Compound	Symmetry	System	Functional	Remark	Result
the gas-phase dissociative ionization e⁻ + AlCl2(OH2) → AlCl(OH2)⁺ + Cl + 2 e⁻	-	-	PBE0-D3(BJ)//ωB97X-D3(BJ)	not checked against measurements	0 K thermochemical limit for the reaction 11.09 eV
diamond cubic silicon	-	niobium substitutional (NbSi), defect charge -1, spin magnetic moment 2 μB	HSE06	from a small supercell, whose images affect the defect strongly	on-site IFC of Nb (isotropic) 13.8 eV/Å²
neutral In atom interacting with a neutral Ta atom in vacuum	-	zero of energy at infinitely separated atoms, lowest electronic state obtained	scalar-relativistic CCSD(T)	not checked against measurements	pair interaction energy at an interatomic distance of 0.45 Å 5490.8 eV; pair interaction energy at an interatomic distance of 1 Å 268.2 eV
am-HfO2 with a surface OH concentration of 6.7 per nm²	-	N atom (bonded to 3 C, and to Hf of the surface) of intact adsorbed NMe3, surface coverage 0.84 nm⁻²	HSE06 ΔSCF on r²SCAN+rVV10 geometries	its lab check passed, but had no case like this; one small patch, and a learned potential made the glass	N 1s XPS peak position on a binding-energy scale zeroed at the adsorbate-free surface's vacuum level and calibrated with one measured line 404.72 eV
wurtzite zinc oxide	P6_3mc, hexagonal	scandium incorporated on the zinc sublattice (ScZn), q = +1, defect density 1×10²⁰ cm⁻³, without phonon-carrier scattering, orientational average	PBEsol (partly with r²SCAN force constants) + T-matrix and Boltzmann transport	the same calculation in r2SCAN missed its lab check on dopants that give free carriers; the defect's scattering is probably a little low	kL (T = 200 K) 65.3 W m⁻¹ K⁻¹; kL (T = 400 K) 28.9 W m⁻¹ K⁻¹; kL (T = 600 K) 17.6 W m⁻¹ K⁻¹
bond scission of adsorbed SiBr2N(CH3)2 that gives N(CH3)2* and SiBr2* on Si-terminated C54-type TiSi2(111)	-	-	harmonic transition-state theory on r²SCAN+rVV10//rev-vdW-DF2	the same calculation in rev-vdW-DF2 missed its lab check on barriers	200 °C forward rate constant, log10(k/s⁻¹) 6.5; 300 °C forward rate constant, log10(k/s⁻¹) 7.7; 400 °C forward rate constant, log10(k/s⁻¹) 8.6; log10 of the reverse reaction rate per site in s⁻¹ at unit coverages and 300 °C 10.1
Σ3 (112)[1-10] symmetric tilt grain boundary of CsCl-structured RuAl with substitutional Mn on Ru sites	-	2.29 solutes per nm² of boundary	r²SCAN + Landauer transport	this method missed its lab check on pure metals' clean boundaries; what a magnetic solute adds depends strongly on the functional; may not be converged	spin-up channel area-specific resistance 1.91 fΩ m²; AR_↓ 2.06 fΩ m²
gaseous CuH⁻	-	doublet, anion of: copper monohydride	ωB97X-D3(BJ)	-	Hirshfeld atomic charge of Cu -0.67 e; Hirshfeld atomic charge of H -0.33 e; Hirshfeld spin density on Cu 0.90; Hirshfeld spin density on H 0.10
Si-terminated bare CoSi2(111) surface (outermost trilayer Si-Co-Si)	-	F atom (bonded to Si of the surface) of reacted CF3 (split into CF2 (on Co and Si) and F (on Si)), surface coverage 0.91 nm⁻²	r²SCAN ΔSCF on r²SCAN+rVV10 geometries	not checked against measurements; other products may be lower	chemical shift of the fluorine 1s binding energy relative to fluorine bonded to hydrogen in HF vapour, corrected by adding the work function of the adsorbate-free surface -4.48 eV; initial-state component of the F 1s binding energy shift with respect to F bound to H in gaseous HF, vacuum-referenced by adding the adsorbate-free surface's work function 0.18 eV; final-state term of ΔBE(F 1s) vs. F bonded to H in gas-phase HF, after adding the work function Φ of the adsorbate-free surface -4.66 eV
bare Pt(111) slab	-	MoCl5 adsorbed, 1.07 nm² periodic slab model	r²SCAN+rVV10	includes a change of the surface's moments; its electronic state is in doubt	molecular adsorption energy (negative if bound) -3.28 eV
beta-silicon nitride	-	arsenic in an interstitial position (As_i), charge state +2, 1 unpaired electron, free-carrier scattering neglected, directionally averaged	r²SCAN + T-matrix and Boltzmann transport	this method missed its lab check on dopants that give free carriers; the defect's scattering is probably a little low; leaves out scattering by the defect's spin or reorientation; this method makes the pure crystal's conductivity far too high; a defect's relative effect may be much too large; rough, as an atom is too loosely held to be harmonic	defect density threshold for 10% suppression of κph at T = 300 K 1.3e+19 cm⁻³; defect density threshold for 50% suppression of κph at T = 300 K 1.6e+20 cm⁻³
bixbyite indium oxide	-	phosphorus incorporated on the indium sublattice (PIn), charge +2, on the In site with 6 O at 2.13 to 2.23 Å, atom: O with 1 P at 1.56 Å, 1.6 Å from the defect	PBEsol ΔSCF on r²SCAN geometries	such values missed their lab check	O 1s core-electron binding energy shift (ΔCEBE) relative to the pristine lattice 1.65 eV
N/Mo(100) with 2.5 N atoms nm⁻² adsorbed on the originally clean surface	-	reaction N(g) → N(surface), in-plane supercell area: 0.79 nm2	rev-vdW-DF2//r²SCAN+rVV10	r2SCAN+rVV10 missed its lab check; r2SCAN+rVV10's magnetism here may be an artefact	mean reaction energy between zero coverage and this coverage -7.67 eV
Ge(001)-2×1:H with one C substituent at the partner site of the first atom's dimer	-	reaction H* + H* → H2(g) (recombinative desorption) at neighbouring atoms of two dimers in one row (Ge-H and Ge-H), 2.56 nm² simulation cell	transition-state theory on HSE06-D3(BJ)//r²SCAN+rVV10 with a ωB97M-V cluster correction	r2SCAN+rVV10 missed its lab check on barriers	lg(k/s⁻¹) at 300 °C -6.1; lg(k/s⁻¹) at 400 °C -3.2; lg(k/s⁻¹) at 500 °C -1.1
gaseous ZnEt2(NMe3)⁺	-	doublet, cation of: diethyl(trimethylamine)zinc	ωB97X-D3(BJ)	-	Hirshfeld atomic charge of Zn 0.52 e; least positive Hirshfeld charge on one ethyl ligand -0.09 e; most positive Hirshfeld charge on one ethyl ligand 0.17 e; Hirshfeld charge on the trimethylamine ligand 0.40 e; Hirshfeld spin density on Zn 0.12; lowest Hirshfeld spin population on one ethyl ligand 0.14
amorphous InGaZnO_x (In/Ga/Zn molar ratio 1/2/1)	-	O atom (neighbours Ga at 1.85 Å (which has 4 O), Ga at 1.89 Å (4 O), Ga at 1.91 Å (5 O)), melt-quench model no. 1, without defects, 1 eV smearing, energy calibration from the experimental ZnO peak position	r²SCAN with half a core hole	not checked against measurements; a learned potential made the glass	O K-edge XAS cross section at the maximum of the sole peak 1.45 Mb
aluminum nitride (AlN)	P6_3mc, hexagonal	ordered Sc-for-Al substitution (1 per 4 Al sites), wurtzite, charge-neutral Al3ScN4 cell, space group P3m1, Sc occupying entire (0001) planes, (10-10)[-12-10] shear with all other stress components relaxed	PBEsol	-	Cauchy shear stress τ under 1.4% shear deformation 1.36 GPa; Cauchy shear stress τ under 3.5% shear deformation 3.37 GPa; Cauchy shear stress τ under 7% shear deformation 6.45 GPa; Cauchy shear stress τ under 10.5% shear deformation 9.00 GPa; Cauchy shear stress τ under 14% shear deformation 10.8 GPa; Cauchy shear stress τ under 17.5% shear deformation 11.8 GPa
iridium monosilicide (IrSi)	Pnma, orthorhombic	Ir_Si-V_Si pair	r2SCAN	not checked against measurements; the perfect crystal would probably distort at 0 K; the crystal distorts easily, so it may depend on the cell	pressure derivative of the migration enthalpy, ∂Hm/∂p, for hops along b 5.4 Å3; harmonic transition state theory (hTST) attempt frequency for jumps along b 2.0 THz; magnitude of the imaginary frequency at the saddle point along b 4.0 THz
reaction Rh(CH2CHCHCH2)(Cp)* + O* → Rh(cyclo[CCHCHCHCH])(CH2CHCHCH2)* + OH* on Rh(211)	-	-	RPBE//rev-vdW-DF2	DFT didn't follow the whole path	reaction barrier referenced to the separately adsorbed reactants 1.72 eV
α-cristobalite SiO2 (101) with silanol number αOH = 4.9 nm⁻² (single silanols)	-	C atom (in C10H11HfO; bonded to H, 2 C and Hf; one of 10 alike) of the adsorbed product of the step O-Hf(C5H5)2Cl* + H2O → O-Hf(C5H5)2(OH)* + HCl (earlier: HfCp2Cl2 binds at O-H and loses Cl as HCl), surface coverage 0.61 nm⁻²	PBEsol ΔSCF on r²SCAN+rVV10 geometries	not checked against measurements; the product may have lower forms	core-level C 1s binding-energy shift (relative to C bonded to H, 2 C and Hf in gaseous HfCp2Cl2) -0.26 eV
neutral V atom interacting with a neutral Ba atom in vacuum	-	lowest-energy spin-unrestricted solution found	scalar-relativistic r²SCAN	-	total spin squared ⟨S²⟩ at an interatomic distance of 2.2 Å 9.01; total spin squared ⟨S²⟩ at an interatomic distance of 2.4 Å 9.15
adsorbed NH2 on the (10-15) surface of ruthenium	-	periodic surface cell of 1.35 square nanometres	rev-vdW-DF2	-	work function for an areal density of 13.3 adsorbates per nm² 2.76 eV; average Bader charge per adsorbate at a coverage of 13.3 nm⁻² -0.37 e; work function for an areal density of 14.8 adsorbates per nm² 2.71 eV; average Bader charge per adsorbate at a coverage of 14.8 nm⁻² -0.35 e
Σ57 (871)[-111] symmetric tilt grain boundary in bcc Ta	-	-	r2SCAN	this method missed its lab check	γGB 0.924 J m⁻²; ΔV/A 0.05 Å
L12 Al3Sc(111) / about 10 Å of melt-quenched TaN / L12 Al3Sc(111) junction	-	lowest-energy structure out of 3 small models, stacking bottom to top, close-packed rows parallel, leads twin-related to each other	PBEsol	the same calculation in r2SCAN missed its lab check; a learned potential made the glass; the film has reacted with the leads	lowest unrelaxed work of separation among the cuts 2.66 J m⁻²; W_sep (relaxed) at the weakest rigid cut 2.50 J m⁻²; rigid work of separation (between the lower Al3Sc and the TaN) 4.08 J/m²; rigid work of separation (between the TaN and the upper Al3Sc) 5.75 J/m²